Calculated properties

Task: estimate the DFT-HSE06 result for CaInIrO6 in P-31c.
Answer: theoretical band-gap energy 0.0 eV

Q: What does DFT-r2SCAN give for URb2Te3O12 in R-3m, no. 166?
A: The U-6d N(E<sub>F</sub>) per eV per U atom is 0.041, the U-5f N(E<sub>F</sub>) per eV per U atom is 0.32, the Te-5s N(E<sub>F</sub>) per eV per Te atom is 0.15, the Te-5p N(E<sub>F</sub>) per eV per Te atom is 0.016 and the O-2p N(E<sub>F</sub>) per eV per O atom is 0.045.

Q: What does DFT-r2SCAN give for SrPd<sub>9</sub>Ge<sub>3</sub> in C2/m, no. 12?
A: The unscreened Drude plasma energy is 3.48 eV, the lowest principal unscreened plasma frequency is 2.97 eV, the Q<sub>LSP</sub> (−ε′/ε″) at 633 nm is 0.34, the α<sub>s</sub> (opaque sample) is 38 %, the visible light transmittance of a 10 nm film is 27 % and the width of the hyperbolic region is 0.00 eV.

Q: What does DFT-r2SCAN give for NH4VBr3 in P63?
A: The average on-site plus induced spin moment μ<sub>s</sub> per V is 2.9 μ_B.

Task: estimate the r²SCAN+rVV10 result for RbGdCl<sub>4</sub> in P2/c, no. 13.
Answer: magnetization M 0.0 μB per atom

Task: estimate the DFT-r2SCAN result for Sr2RhCu3Sn4 in P-4m2.
Answer: plasma frequency 4.80 eV, Fermi-surface rms average of v<sub>F</sub> 6.51 ×10⁵ m/s, interconnect figure of merit ρλ 14.7 ×10⁻¹⁶ Ω m², plasma frequency along the direction where it is lowest 2.17 eV, maximum plasma frequency 5.67 eV and ρλ product along the best axis 10.6 ×10⁻¹⁶ Ω m²

Q: What does DFT-r2SCAN give for Tb<sub>3</sub>Ir<sub>2</sub>Ge<sub>3</sub> in Cmcm, no. 63 (remark: 4f levels left out)?
A: The theoretical band-gap energy is 0.0 eV.

Q: What does DFT-r2SCAN give for K<sub>4</sub>CuSi<sub>2</sub>O<sub>7</sub> in P-1, no. 2?
A: The magnetization M is 0.0 μB per atom.

Task: estimate the r²SCAN+U shifted to the HSE06 gap result for Na<sub>2</sub>CaMnAl<sub>2</sub>(PO<sub>4</sub>)<sub>2</sub>(OH)<sub>2</sub>F<sub>4</sub> in P-1, no. 2.
Answer: zero-frequency electronic refractive index 1.57, high-frequency dielectric constant 2.46, n at 589 nm 1.58, birefringence Δn at long wavelengths 0.010, Δn at 589 nm 0.009 and Abbe number 84

Q: What does r²SCAN+rVV10 give for K<sub>2</sub>LiBiCl<sub>6</sub> in P2<sub>1</sub>/c, no. 14?
A: The energy above hull (E<sub>hull</sub>) is 25 meV per atom, the cohesive energy per atom is 3.26 eV/atom, the mass per unit volume is 3.18 g/cm^3 and the formation energy with SOC is -1.823 eV/atom.

Q: What does r²SCAN+rVV10 give for C<sub>11</sub>H<sub>12</sub>CoN<sub>2</sub>O<sub>4</sub> in P-1, no. 2?
A: The formation energy from the elements is -0.3 eV/atom.

Task: estimate the DFT-r2SCAN result for ordered Ba<sub>0.5</sub>Sr<sub>0.5</sub>AgTeF in P4mm, no. 99.
Answer: stiffness matrix element C<sub>11</sub> 90.4 GPa, stiffness matrix element C<sub>12</sub> 27.5 GPa, stiffness matrix element C<sub>13</sub> 38.7 GPa, stiffness matrix element C<sub>33</sub> 54.5 GPa, stiffness matrix element C<sub>44</sub> 21.6 GPa and stiffness matrix element C<sub>66</sub> 18.7 GPa

Q: What does DFT-r2SCAN give for V6WGe in Amm2?
A: The V-3d N(E<sub>F</sub>) per eV per V atom is 1.01, the W-5d N(E<sub>F</sub>) per eV per W atom is 0.47, the Ge-4s N(E<sub>F</sub>) per eV per Ge atom is 0.031 and the Ge-4p N(E<sub>F</sub>) per eV per Ge atom is 0.18.

Q: What does DFT-r2SCAN give for Sr<sub>3</sub>NiIn<sub>3</sub> in C2/m, no. 12?
A: The electronic density of states at the Fermi level N(E<sub>F</sub>) is 0.58 per eV per atom.

Q: What does DFT-r2SCAN give for Sc<sub>2</sub>TiZnO in P4/mmm, no. 123?
A: The small-sphere absorption in water over the 400–700 nm range is 16 μm²/μm³ and the small-sphere absorption in water over the 700–1350 nm range is 4.8 μm²/μm³.

Task: estimate the r²SCAN shifted to the HSE06 gap result for CuRhSnS4 in Imma.
Answer: zero-frequency electronic refractive index 3.21, high-frequency dielectric constant 10.3, n at 589 nm 4.12, birefringence Δn at long wavelengths 0.035, Δn at 589 nm 0.187 and E<sub>onset</sub> (direct absorption, α = 1/μm) 1.82 eV

Q: What does GW (G₀W₀@r²SCAN) give for Ca<sub>2</sub>NBr in R-3m, no. 166?
A: The theoretical direct band gap is 4.12 eV, the quasiparticle weight at the valence band maximum is 0.75, the quasiparticle renormalization factor Z at the CBM is 0.82, the theoretical band gap with SOC is 4.10 eV and the theoretical E<sub>g</sub>^dir (with SOC) is 4.10 eV.

Q: What does r²SCAN+rVV10 give for LiCa<sub>2</sub>BiSe<sub>4</sub> in P2/m, no. 10?
A: The formation energy from the elements is -1.5 eV/atom.

Q: What does DFT-r2SCAN give for CoFeAlS<sub>4</sub> in P4<sub>1</sub>22, no. 91?
A: The first-neighbor distance r(Co–S) is 2.27 Å, the first-neighbor distance r(Fe–S) is 2.30 Å and the first-neighbor distance r(Al–S) is 2.39 Å.

Task: estimate the DFT-r2SCAN result for Li<sub>2</sub>B<sub>2</sub>Se<sub>5</sub> in C2/c, no. 15.
Answer: effective hole mass parallel to b 0.70 m₀, hole effective mass at 7° from [101] 0.91 m₀ and hole effective mass at 16° from [10−1] 2.0 m₀

Q: What does r²SCAN+U give for KV2O4(SeO3) in Pnma?
A: The mass per unit volume is 3.22 g/cm^3.

Q: What does DFT-r2SCAN give for Ca2Au3 in P4/mbm?
A: The plasma frequency is 4.57 eV, the Fermi-surface rms average of v<sub>F</sub> is 7.63 ×10⁵ m/s, the interconnect figure of merit ρλ is 19.2 ×10⁻¹⁶ Ω m², the plasma frequency along the direction where it is lowest is 4.38 eV, the maximum plasma frequency is 4.93 eV and the ρλ product along the best axis is 16.9 ×10⁻¹⁶ Ω m².

Task: estimate the DFT-HSE06 result for Ba<sub>2</sub>CaCuMo<sub>2</sub>F<sub>14</sub> in C2/c, no. 15.
Answer: max abs(m) in Mo atomic spheres 1.69 μ_B and max abs(m) in Cu atomic spheres 0.80 μ_B

Task: estimate the DFT-r2SCAN result for ZnBe3Te4 in P-43m.
Answer: rate of change of the band gap with pressure -23.4 meV/GPa, theoretical bandgap volume deformation potential α<sub>V</sub> 1.32 eV, theoretical hydrostatic deformation potential of the lowest direct gap (dE/d ln V) 1.32 eV and modulus of hydrostatic compression 56.7 GPa

Q: What does DFT-r2SCAN give for NiCu<sub>3</sub> in R-3m, no. 166?
A: The mean Ni Bader volume is 11.4 Å^3 and the mean Cu Bader volume is 11.1 Å^3.

Task: estimate the DFT-r2SCAN result for Ti<sub>2</sub>FeNi in P4/mmm, no. 123.
Answer: magnetization M 0.1 μB per atom

Q: What does r²SCAN+rVV10 give for ZnIn<sub>3</sub>AsTe<sub>4</sub> in P1, no. 1?
A: The stiffness matrix element C<sub>45</sub> is 0.2 GPa, the stiffness matrix element C<sub>46</sub> is 0.5 GPa and the stiffness matrix element C<sub>56</sub> is 0.5 GPa.

Task: estimate the r²SCAN+U result for AgMnO3 in Im-3.
Answer: optical dielectric constant (real part, 633 nm) 5.9 and imaginary part of the relative permittivity at 633 nm 5.6

Task: estimate the r²SCAN+rVV10 result for C<sub>10</sub>H<sub>6</sub>Br<sub>4</sub>Cl<sub>2</sub>HgN<sub>2</sub> in P-4b2, no. 117.
Answer: E(VB) − E(VB−1) 0.00 eV

Task: estimate the r²SCAN+rVV10 result for LaAsSe in I4/mmm, no. 139.
Answer: CIELAB lightness L* 62, color coordinate a* 23, yellowness (b*) 9 and colour coordinate C* (CIELAB) 25

Q: What does DFT-r2SCAN give for CsKPbF<sub>6</sub> in P312, no. 149?
A: The electron band mass is 1.60 m₀.

Task: estimate the DFT-r2SCAN result for Ti<sub>5</sub>RhIr<sub>6</sub> in Immm, no. 71.
Answer: unscreened Drude plasma energy 2.74 eV, lowest principal unscreened plasma frequency 2.15 eV, energy of the lowest-lying plasmon 13.15 eV, α<sub>s</sub> (opaque sample) 42 %, visible light transmittance of a 10 nm film 13 % and width of the hyperbolic region 0.00 eV